r²SCAN with HSE06 band edges run on LaV3O9 (P21/m), O vacancy, site 2e at 0.07 0.25 0.35 (remark: further charges may be stable) finished: full width at half maximum of the emission band at room temperature for hole capture at charge +1 = 0.67 eV
DFT-r2SCAN run on tetragonal LuTaO4 (I41/a), (112) surface, O-terminated, with 2 O, O and Lu2Ta2 beneath finished: occupied surface-state energy relative to the VBM = 0.41 eV, energy separation of unfilled surface states below the conduction-band bottom = 0.13 eV, tensile surface stress τ averaged over in-plane directions = 4.4 N/m